First-principles data

hexagonal Sn₂Pd₃Ca in No. 191; r²SCAN; colour CIELAB (L*): 75; colour CIELAB (a*): 9; colour CIELAB (b*): 2; colour CIELAB (C*): 9
Ca2Cu2Sn3 in Cmcm; r²SCAN; colour CIELAB (L*): 77; colour CIELAB (a*): -2; colour CIELAB (b*): 0.00; colour CIELAB (C*): 2
orthorhombic Al₄Ni₂LuLa in No. 38; r²SCAN; colour CIELAB (L*): 79; colour CIELAB (a*): -1; colour CIELAB (b*): 4; colour CIELAB (C*): 4
Ag3Sb in Pmmn; r²SCAN; colour CIELAB (L*): 82; colour CIELAB (a*): -2; colour CIELAB (b*): 0.00; colour CIELAB (C*): 2
monoclinic AlCuNi₃Y in No. 10; r²SCAN; colour CIELAB (L*): 82; colour CIELAB (a*): -1; colour CIELAB (b*): 6; colour CIELAB (C*): 6
trigonal In₃Rh₂ in No. 164; r²SCAN; colour CIELAB (L*): 76; colour CIELAB (a*): 6; colour CIELAB (b*): 12; colour CIELAB (C*): 13
LaPd2Al in Pnma; r²SCAN; colour CIELAB (L*): 78; colour CIELAB (a*): 2; colour CIELAB (b*): 4; colour CIELAB (C*): 5
rhombohedral Ru₃LaSi₇ in No. 167; r²SCAN; colour CIELAB (L*): 73; colour CIELAB (a*): 0.00; colour CIELAB (b*): -1; colour CIELAB (C*): 1
Hf2TiAlN in P4/mmm; r²SCAN; colour CIELAB (L*): 75; colour CIELAB (a*): -3; colour CIELAB (b*): -3; colour CIELAB (C*): 4
SrY2Ga6 in P6/mmm; r²SCAN; colour CIELAB (L*): 72; colour CIELAB (a*): 7; colour CIELAB (b*): 7; colour CIELAB (C*): 9
Ca2Ag3Zn5 in P-4m2; r²SCAN; colour CIELAB (L*): 92; colour CIELAB (a*): 0.00; colour CIELAB (b*): 6; colour CIELAB (C*): 6
orthorhombic Zr₃Hf₇ in No. 71; r²SCAN; colour CIELAB (L*): 79; colour CIELAB (a*): 0.00; colour CIELAB (b*): 2; colour CIELAB (C*): 2
orthorhombic Zr₂HfC₂ in No. 71; r²SCAN; colour CIELAB (L*): 71; colour CIELAB (a*): 5; colour CIELAB (b*): 7; colour CIELAB (C*): 9
HfCu4Al8 in I4/mmm; r²SCAN; colour CIELAB (L*): 84; colour CIELAB (a*): -1; colour CIELAB (b*): 3; colour CIELAB (C*): 3
Ca2Zn5Ga3 in Ibam; r²SCAN; colour CIELAB (L*): 78; colour CIELAB (a*): -1; colour CIELAB (b*): 0.00; colour CIELAB (C*): 1
orthorhombic Sn₆Mg₆Sr in No. 71; r²SCAN; colour CIELAB (L*): 86; colour CIELAB (a*): -2; colour CIELAB (b*): -1; colour CIELAB (C*): 2